1. beta-HgS [F-43m]: r2SCAN meta-GGA shear modulus (Hill average) 14.28 GPa, Young's modulus (Hill average) 39.62 GPa, elastic constant C11 68.27 GPa, elastic constant C12 53.60 GPa, elastic constant C44 22.27 GPa, Poisson's ratio (Hill average) 0.387 [lab value: C11 81.3 GPa (β, 300 K), C12 62.2 GPa (β, 300 K), C44 26.4 GPa (β, 300 K)]
2. La2O2Se [P-3m1, no. 164], As-on-Se substitution (As_Se), sublattice concentration 1/6: DFT (PBE) net spin moment of the cell 1 μB, largest spin moment on one atom 0.294 μB
3. (110) B2 CsI surface, d_slab = 19.1 Å: PBE0@PBE electron affinity 0.83 eV [lab value: CsI (Pm-3m): electron affinity 0.1 eV]
4. γ-TeO2 [P212121], (010) surface, 5.1 Å film: HSE03 electron affinity 2.61 eV
5. B2FeNi3 [Fmm2, no. 42]: PET-OMat-S (machine-learned potential) (remark: not the ground state; without LO-TO splitting) highest zone-center phonon frequency 492 cm⁻¹
6. alpha-BrNZr, 2D sheet, 1L nanosheet: DFT-LDA formation energy -2.15 eV per atom
7. zinc-blende CSn: DFT (PBEsol) volume 15.9 Å³ per atom
8. InAlN2 [R3m], Pb substituting for Al, 1 in 7: r2SCAN+D3(BJ) largest spin moment on one atom 0.168 μB